Computed values

r²SCAN+rVV10 predicts that hexafluorobutadiene adsorbed on GaN(0001), with NH2 on three in four of the top Ga atoms and NH3 on the rest (adsorbed as the whole molecule, 0.95 per square nanometre) (remark: not checked against measurements; the slab has an unscreened polarization field; at best metastable, as a reacted form is lower in r2SCAN+rVV10) has an adsorption energy (negative if bound) of -0.52 eV.
ωB97M-V/SMD//B3LYP-D4 gives H3PO4 attack on a Ga(OH)2(H2O)-PH2 cluster representing GaP with Ga–P bond rupture in aqueous medium (no further explicit waters, etchant at 1 mol/L, a path on which the metal first binds the new group) (remark: this method missed its lab check; no saddle was found, so a constrained structure stands in for it; in ωB97M-V/SMD it lies below a neighboring minimum, so is no barrier from that side; includes the metal's uptake of water; the metal may hold too few waters) a Gibbs free energy change from the isolated reactants to transition state 3 (gallium–phosphorus bond scission) at 25 °C of -26.3 kJ mol⁻¹.
HSE06 hybrid DFT gives a defect pair of Mg at the B position and Mg at the B position in cubic BN (charge 0, spin 1, about C2v symmetry, nucleus: N with 3 B at 1.51 to 1.53 Å and 1 Mg at 1.84 Å, 2.75 Å from the atom with the most spin, mean of 2 alike) (remark: probably depends on the cell's size) a ¹⁴N Fermi contact hyperfine constant of 3.15 MHz, a ¹⁴N anisotropic hyperfine constant b (A∥ = a + 2b) of 3.62 MHz, an e²Qq/h (¹⁴N) of -2.25 MHz, a ηQ of 0.07, an integrated spin magnetization in the atom's Voronoi volume of 0.126 electrons and a PAW-sphere s spin population of the atom of 0.004 electrons.
RPBE gives Ge grain-boundary diffusion in fcc Rh along the Σ5 (210)[001] symmetric tilt boundary (remark: the same calculation in r2SCAN missed its lab check) an E_seg relative to the most stable bulk Rh site (negative = bound) of -0.77 eV.
HSE06 at r²SCAN's lattice gives a defect pair of N at the O position and Zn at the In position in c-In2O3 (charge +3, C1 symmetry, local vibrational mode: the 2nd highest of 3, an asymmetric O-N-O stretch) (remark: its lab check passed, but had no case like this) a harmonic vibrational frequency of 1077 cm^-1.
r²SCAN+rVV10 gives a C atom (in a molecule with no bond to the surface; bonded to 3 H and N; one of 8 alike) of intact adsorbed Zr(NMe2)4 on α-cristobalite SiO2(101) surface with 4.9 single silanol groups per nm² (adsorbed at an areal density of 0.61/nm²) (remark: at best metastable, as a reacted form is lower) a smallest bonded C–H distance of 1.09 Å, a largest bond length d(C–H) of 1.10 Å, a C–N bond length of 1.45 Å and a vertical distance above the highest heavy atom of the adsorbate-free surface of 1.9 Å.
RPBE//rev-vdW-DF2 predicts that Ni(tmeda)Cl2* + Al(C2H5)2* → Ni(tmeda)Cl* + Al(C2H5)2Cl* on the Al-terminated Ni2Al3(10-11) surface (tmeda: tetramethylethylenediamine) (remark: this method puts whole depositions too far uphill) has a ΔEr (each adsorbed species calculated separately) of -0.68 eV.
HISS gives In interstitial near the amorphous HfO2/amorphous InGaZn4O7 interface (host a-HfO2, depth from interface 1: 0.4 Å, bonded neighbors: 4 O at q = +3, 3 O at q = +1) (remark: one site in one model; shallow levels aren't counted; includes a wider rearrangement of the stack; its depth differs with its charge) a stable charge state across the a-InGaZn4O7 band gap of 3 e.
r2SCAN meta-GGA predicts that diffusion of the pair of substitutional Ag and a vacancy on Ru sites along the Σ5 (310)[001] symmetric tilt grain boundary in CsCl-type RuAl (remark: not checked against measurements) has a ΔE_seg (reference: same defect in bulk RuAl, negative = segregation favored) of -1.02 eV.
r²SCAN+rVV10//rev-vdW-DF2 gives the reaction Ta(NH3)Cp(CO)4* → Ta(NH3)Cp(CO)3* + CO* on N-terminated ε-TaN(10-11) (remark: this method puts whole depositions too far uphill) a ΔEr (each adsorbed species calculated separately) of -2.19 eV.
r²SCAN-D4//ωB97X-D3(BJ) predicts that the gas-phase protolysis HfI4 + CH3C(O)OH → Hf(CH3C(O)O)I3 + HI (remark: the same calculation in ωB97M-V missed its lab check on activation energies) has an enthalpy of the singlet transition state relative to the separated reactants at 298 K of -9.2 kJ mol⁻¹.
CCSD(T)//ωB97X-D3(BJ) gives gaseous WF4Cl2 (name: dichlorotetrafluorotungsten) (remark: not checked against measurements) an ionisation energy (vertical) of 12.53 eV, an adiabatic ionisation potential (AIP) of 11.27 eV, a VEA of 3.43 eV, an EA_adiab of 3.74 eV and an anion vertical detachment energy of 4.06 eV.
HISS predicts that Au at the Al position in AlN (total magnetic moment 3 μB for q = +1 and 2 μB for q = 0) (remark: such values missed their lab check) has a relaxation energy in charge state +1, from the equilibrium geometry of charge state 0 of 0.58 eV, a Huang–Rhys factor for lattice relaxation after the charge-state change 0 → +1, evaluated in charge state +1 of 17, an effective harmonic phonon energy of the q = +1 potential energy curve in the +1/0 configuration coordinate diagram of 25 meV, a relaxation energy in charge state 0, from the equilibrium geometry of charge state +1 of 0.56 eV, a Huang–Rhys factor for lattice relaxation after the charge-state change +1 → 0, evaluated in charge state 0 of 16 and an effective harmonic phonon energy of the q = 0 potential energy curve in the +1/0 configuration coordinate diagram of 25 meV.
HSE06 hybrid DFT gives N on As's site with added H near the interface of Al2O3 on As-terminated In0.5Ga0.5As(001) (distance from interface 1 3.8 Å, within In0.5Ga0.5As, upper (001) face ending in As and adjoining Al2O3) (remark: one site in one model; this method missed its lab check) an isotropic hyperfine coupling constant A_iso of the 69Ga nucleus with the most spin density, charge state 0 of 2094.3 MHz.
rev-vdW-DF2 gives an ordered monolayer of the sulfonic acid C12H26O3S (R-SO3H → RSO3* + H*, R = dodecyl, H* on a surface anion) on uncovered (110) surface of SnO2 with the rutile structure (3.11 × 10¹⁴ molecules/cm², 2 per cell) (remark: this kind of calculation missed its lab check; sensitive to the slab's thickness) a monolayer thickness (top atom of the uncoated surface to top atom of the molecules, excluding H) of 10.3 Å.
LAK on r²SCAN geometries predicts that an In atom (neighbours O at 2.03, 2.16, 2.17, 2.18, 2.25 and 2.36 Å; nearest metal In at 3.15 Å; 5.31 Å from the defect) at an O vacancy with one H 4.0 Å away (charge 0; as H on metal; the missing O was bonded to 4 Zn; the metals nearest to the vacant site are Zn at 1.7 Å, Zn at 1.9 Å, Zn at 2.0 Å, In at 2.5 Å and Zn at 3.2 Å) in amorphous In-Ga-Zn-O (In:Ga:Zn = 5:1:6) (remark: a learned potential made the glass; it may ionize in a larger cell; this form is never the stable one in HSE06) has an integrated s spin density within the atom's PAW sphere of 0.003 electrons, a p contribution to the atom's net spin in its projector augmented-wave (PAW) sphere of 0.002 electrons and a spin-up minus spin-down d occupation in the atom's PAW sphere of 0.001 electrons.
PBEsol ΔSCF on r²SCAN+rVV10 geometries gives a surface O atom (bonded to 3 Zn, and to Al of the adsorbate; 0.1 Å above the adsorbate-free surface's top heavy atom; O-Zn 1.94 to 2.08 Å, O-adsorbate Al 1.88 Å) beside the adsorbed product of the step AlMe2(OiPr) → AlMe(OiPr)* + Me* on clean (10-10) surface of wurtzite ZnO (adsorbed at an areal density of 0.75/nm²) (remark: its lab check passed, but had no case like this; the product may have lower forms) an O 1s binding energy (referenced to the vacuum level of the adsorbate-free surface, calibrated to one measured line) of 536.14 eV and an O 1s binding energy shift relative to the substrate peak of 0.52 eV.
ωB97X-D3(BJ) predicts that the gas-phase protolysis TaH2Cp2I + HI → TaHCp2I2 + H2 has a reacting Ta-H bond length in reactant 1 of 1.74 Å, a MBO(Ta–H) for the reacting bond in the first reactant of 0.86, a Hirshfeld atomic charge on tantalum in reactant 1 of 0.31 e, a H–I bond length (reacting bond, second reactant) of 1.61 Å and a Mayer bond index for the H-I bond that reacts in the second reactant of 0.99.
PW6B95-D3(BJ)//ωB97X-D3(BJ) predicts that the gas-phase ligand exchange MoO2I2 + (CH3)3CNH2 → MoO2((CH3)3CNH)I + HI (remark: the same calculation in ωB97M-V missed its lab check on activation energies) has an enthalpy of the singlet transition state relative to the separated reactants at 298 K of 37.5 kJ mol⁻¹.
ωB97M-V/SMD//B3LYP-D4 predicts that Si-N bond breaking by H2O (H3PO4-assisted, aqueous, Si3N4 cluster model SiF3-NHSi(OH)3) (microsolvated by 3 extra waters, 1 mol/L etchant, associative route) (remark: this method missed its lab check) has a Gibbs free energy of the reactant complex relative to the separated reactants at 25 °C of 16.8 kJ mol⁻¹, a Gibbs energy of activation Δ‡G for TS1 measured from the isolated reactants (formation of the Si-O bond, 25 °C) of 26.3 kJ mol⁻¹, a ΔG for forming the first intermediate, an adduct, from the separate reactants at 25 °C of 8.2 kJ mol⁻¹, a relative Gibbs energy of TS2 (hydrogen transfer, 25 °C, separated reactants as zero) of 25.9 kJ mol⁻¹, a free energy of intermediate 2 (an adduct) with respect to the isolated reactants at 25 °C of -11.4 kJ mol⁻¹ and a Gibbs free energy of TS3 (Si-O bond formation) relative to the separated reactants at 25 °C of 3.0 kJ mol⁻¹.
HSE06 hybrid DFT gives nitrogen substituting for oxygen in amorphous indium zinc oxide with In:Zn = 5:1 (site average) (remark: a learned potential made the glass; not checked against measurements, and a related check on crystals missed; the RPA puts such levels lower in energy) a transition level ε(+/-) measured down from the CBM of 0.13 eV.
r²SCAN on r²SCAN+rVV10 geometries gives the adsorbed product of the step Pt(MeCp)Me3 → Pt(MeCp)Me2* + Me* on bare (111)-oriented copper surface (adsorbed at an areal density of 1.14/nm²) (remark: the product may have lower forms) a Φ_(surface+adsorbate) of 3.42 eV.
optB88-vdW//rev-vdW-DF2 predicts that the reaction Ru(hfac)2(CO)2* → Ru(hfac)2(CO)* + CO* on Ru(0001) precovered with 3.8 CO per nm² (1.59 nm² cell, hfac: hexafluoroacetylacetonate) (remark: the same calculation in rev-vdW-DF2 missed its lab check on clean surfaces' barriers; any barrier to entering the layer is left out) has an Ea,app (from the gas-phase reactant) of -2.91 eV.
ωB97X-D3(BJ) gives the formation of MoH(OH)Br4 from MoBr4 and H2O by gas-phase oxidative addition a triplet-path activation entropy from the free reactants (298 K, 1 bar) of -138.7 J/(mol K) and a ZPE correction to ΔH‡ (triplet surface, relative to separated reactants) of -3.3 kJ mol⁻¹.